{"compound": "Cl-precovered Ir(111) (7.8 Cl per nm²) with adsorbed SiH4", "system": "supercell area of 1.03 nm²", "method": "rev-vdW-DF2", "remark": "a pose with a barely broken bond is lower; an adsorbed state may be short-lived; only a state on top of the layer, and a chemisorbed one may have been missed; it may split as it lands; the search may have missed a lower arrangement of the layer", "Bader net charge Q_ads [e]": 0.01, "ΔWF on adsorption [eV]": -0.02, "highest harmonic vibrational frequency of the adsorbate [1/cm]": 2178}
{"compound": "rhombohedral Bi2Se3", "system": "Li interstitial", "method": "HSE06 + a hydrogenic model with r2SCAN's band mass", "remark": "a lower state may be missing; spin-orbit coupling matters here, and is left out; this method missed its lab check", "(+/0) level relative to the valence band maximum [eV]": 0.84, "(+/0) level's depth below the conduction band minimum [eV]": 0.00}
{"compound": "amorphous InGaZnO4 network", "system": "reaction Zn-O + H2S → Zn-SH + H-O of one molecule with one Zn-O bond, at one 1.97 Å bond picked for a low transition state and for a low product, with the attacked Zn bonded to 4 O, and the leaving O to 2 Zn and 2 In at angles of 84°, 113° and 166° to the bond", "method": "r2SCAN+rVV10", "remark": "barely checked against measurements; a learned potential made the glass; other bonds change too; probably about 0.2 eV too low, to judge by coupled cluster on molecules; the search is unsure in glasses with a metal; the attacked bond doesn't fully break", "reaction barrier measured from the free molecule and the empty glass [eV]": 1.16}
{"compound": "low quartz (SiO2)", "system": "Si-site C neighboring the H interstitial, M_tot = 1 μ_B at q = 0, M_tot = 0 μ_B at q = -1, metastable state at q = 0", "method": "r2SCAN", "remark": "one charge is never the lowest (negative U); such values missed their lab check", "spectral width of the emission at T = 0 K (h⁺ capture, initial q = -1) [eV]": 0.62}
{"compound": "amorphous InGaZnO_x (In/Ga/Zn molar ratio 3/1/1)", "system": "In atom (bonded to 5 O; 3.36 Å from the defect) at interstitial H (charge -1; as a hydroxyl; nearest metals Ga at 2.4 Å, Ga at 2.4 Å, In at 3.0 Å, In at 3.0 Å and Zn at 3.3 Å)", "method": "r2SCAN", "remark": "not checked against measurements; a learned potential made the glass; metals trap two of the electrons, and in HSE06 such forms are almost never as stable as charge +1; includes a lasting rearrangement of the glass; without the cell's charged background, about 0.2 eV higher per unit of positive charge; with the core hole its sign may differ", "initial-state indium 1s core-electron binding energy minus its mean value in the film without defects [eV]": 0.36, "In 1s binding energy shift in the initial-state approximation, relative to the same atom without the defect [eV]": 0.18}
{"compound": "amorphous In-Ga-O with In:Ga = 1:1", "system": "In atom (neighbours O at 2.06, 2.09, 2.10, 2.20 and 2.26 Å; nearest metal Ga at 3.08 Å; 4.66 Å from the defect) at an O vacancy (charge +1; the missing O was bonded to 1 In and 2 Ga; nearest metals Ga at 1.6 Å, In at 2.1 Å, Ga at 2.8 Å, In at 3.4 Å and Ga at 3.5 Å)", "method": "HSE06 on r2SCAN geometries", "remark": "a learned potential made the glass", "spin-up minus spin-down s-electron count in the atomic PAW sphere [electrons]": 0.005, "p-electron spin moment of the atom within its PAW sphere [electrons]": 0.002, "atomic d spin population ρd within the PAW radius [electrons]": 0.001}
{"compound": "α-Al2O3", "system": "Ta interstitial, charge +1, spin 1, about S6 symmetry, nucleus: Al with 6 O at 1.79 to 2.23 Å, 2.3 Å from the atom with the most spin, mean of 2 alike", "method": "r2SCAN on HSE06 geometries", "²⁷Al nuclear quadrupole coupling constant (NQCC) [MHz]": -14.2, "Voronoi spin population of the atom [electrons]": 0.022}
{"compound": "single gas-phase pair of neutral Tc and Re atoms", "system": "lowest-energy spin-unrestricted solution found", "method": "scalar-relativistic r2SCAN", "remark": "spin-contaminated, so the true ground state's may differ", "excess of α over β electrons at an interatomic distance of 0.4 Å": 0.00, "excess of α over β electrons at an interatomic distance of 0.8 Å": 2, "excess of α over β electrons at an interatomic distance of 0.9 Å": 2, "excess of α over β electrons at an interatomic distance of 2 Å": 2}